| Compound | Symmetry | Case | Theory | Remark | ΔE_sub [eV] |
|---|---|---|---|---|---|
| TaWMoP3 | P-6m2 | Nb_Ta (site 1 of 2), 1-in-6 replacement | rev-vdW-DF2 | doubtful: it includes the strain energy of another functional's geometry | -0.21 |
| LaAt3 | - | Br_At (2-fold site) in a sheet, 1-in-24 replacement | HSE06 hybrid DFT | doubtful: it includes the strain energy of another functional's geometry | -0.50 |